DFT-r2SCAN predicts that IrSbAs in P21/c has a formation energy from the elements of -0.52 eV per atom.